First-principles data

1. CoRuP2 (Pmn21), interstitial H: DFT (r2SCAN) binding energy of one added H atom -1.18 eV, volume that one added H atom takes up 3.5 Å³, change of the cell's net moment with one H atom added 0.00 μB
2. LaMo₆Te₈ (R3̄), Hᵢ defect: DFT (r2SCAN) binding energy of one added H atom 0.06 eV, volume that one added H atom takes up 0.9 Å³, change of the cell's net moment with one H atom added 0.00 μB
3. Y₆Ni₁₆Si₇ (Fm3̄m), Hᵢ defect: DFT (r2SCAN) binding energy of one added H atom 1.34 eV, volume that one added H atom takes up -1.0 Å³, change of the cell's net moment with one H atom added 0.00 μB
4. Mn₃Fe₇Ge₆ (P6̄2m), Hᵢ defect: DFT (r2SCAN) binding energy of one added H atom -0.29 eV, volume that one added H atom takes up -0.2 Å³, change of the cell's net moment with one H atom added -0.84 μB, net moment lost on adding one H atom 0.84 μB
5. Sc2Co5NiB (I4mm), interstitial H: DFT (r2SCAN) binding energy of one added H atom 0.27 eV, volume that one added H atom takes up 1.5 Å³, change of the cell's net moment with one H atom added -0.86 μB, net moment lost on adding one H atom 0.86 μB
6. Ti₂Os₃Si (Cmmm), Hᵢ defect: DFT (PBEsol) binding energy of one added H atom -0.63 eV, volume that one added H atom takes up 3.1 Å³, change of the cell's net moment with one H atom added 0.00 μB
7. B2 CoAl, Hᵢ defect: DFT (PBEsol) binding energy of one added H atom -0.67 eV, volume that one added H atom takes up 3.5 Å³, change of the cell's net moment with one H atom added 0.00 μB
8. Ni₂FeGa (P4/mmm), Hᵢ defect: DFT (r2SCAN) (remark: in a cell of 8 atoms) binding energy of one added H atom -0.15 eV, volume that one added H atom takes up 0.5 Å³
9. TiTaN₂ (P6₃/mmc), Hᵢ defect: DFT (r2SCAN) binding energy of one added H atom -1.45 eV, volume that one added H atom takes up 3.1 Å³, change of the cell's net moment with one H atom added -0.59 μB
10. RhSnSb (F4̄3m), Hᵢ defect: DFT (r2SCAN) binding energy of one added H atom -0.87 eV, volume that one added H atom takes up 6.5 Å³, change of the cell's net moment with one H atom added 0.00 μB
11. Y₂ThNi₂ (C2/m), Hᵢ defect: DFT (r2SCAN) binding energy of one added H atom 0.75 eV, volume that one added H atom takes up -0.3 Å³, change of the cell's net moment with one H atom added 0.00 μB
12. LiWMoAl2B2 (Cmcm), interstitial H: DFT (r2SCAN) binding energy of one added H atom -0.10 eV, volume that one added H atom takes up 5.9 Å³, change of the cell's net moment with one H atom added 0.00 μB